Calculated properties

formula	space group	case	method	remark	lowest q = 0 optical phonon frequency ν_opt (minus sign if imaginary) [cm⁻¹]
TaP	P-6m2	-	PET-OMAD-S (machine-learned potential)	-	364.2
α-diplatinum silicide	-	+1% biaxial strain in (001), no Poisson relaxation	DFT (PBEsol)	-	134.3
plumbous iodide	-	2D form, in-plane εxx = εyy = +1%	CHGNet 0.3.0 (machine-learned potential)	-	21.25
monoclinic PdNiSi2	No. 11	-	MACE-MPA-0 (machine-learned potential)	-	105.9
HfMoO5	C2/m	-1.6% uniaxial strain along [100]	DFT (PBEsol)	-	45.33
cubic ordered AlSb0.75P0.25	No. 215	-3% biaxial strain in (001), no Poisson relaxation	PET-OMat-S+D3(BJ) (machine-learned potential)	-	45.82
tetragonal ScYP2	No. 123	-	DFT-LDA	-	136.0
ScIrSi3	I4mm	-	DFT (PBEsol)	-	95.71
hexagonal ordered Ge0.25Si0.75	No. 187	+1.5% biaxial strain in (11-20), no Poisson relaxation	Tersoff (force field)	-	86.97
hexagonal vanadium(III) nitride	No. 187	lattice fixed to that of TaN	r2SCAN meta-GGA	-	110.6
TiMoCoPt	F-43m	-	PET-OMat-S (machine-learned potential)	not the ground state	148.5
rhombohedral cadmium silicon diarsenide	No. 160	-	PET-MAD-S 1.6 (machine-learned potential)	-	53.74